First-principles data

Calculations on LaYO2F2 (space group P4mm) with r²SCAN+D3(BJ) (remark: doubtful: the cell and its end members may not have kept one structure) yield a ΔH_mix relative to YOF (P4/nmm) and LaOF (P4/nmm) of 28.13 meV/atom.
With GGA-PBEsol, we obtain for LaY3O4F4 (space group I4mm) (remark: doubtful: the cell and its end members may not have kept one structure) a ΔH_mix relative to YOF (P4/nmm) and LaOF (P4/nmm) of 17.08 meV/atom.